Computed values

Compound, Space group, System, Functional, Result
ordered In0.25Al0.75P, P-43m, "substitutional palladium on the aluminum site, an ordered alloy", DFT-HSE06, "shortest Pd–P separation, defect charge +1 2.35 Å; off-centre displacement of the Pd atom at charge +1 0.07 Å; shortest Pd–P separation, defect charge 0 2.35 Å; off-centre displacement of the Pd atom at charge 0 0.14 Å; shortest Pd–P separation, defect charge -1 2.39 Å; off-centre displacement of the Pd atom at charge -1 0.03 Å"
ordered In0.5Al0.5P, P-4m2, substitutional palladium on the aluminum site, DFT-r2SCAN, "shortest Pd–P separation, defect charge -2 2.38 Å; off-centre displacement of the Pd atom at charge -2 0.01 Å"